Simulation summary

Crystal & Symmetry & Method & Lowest ω$_{opt}$(Γ) (< 0 if imaginary) [1/cm] \\
\hline
Au$_5$NiBi & P4/mmm & PET-OMat-S (machine-learned potential) & 40.35 \\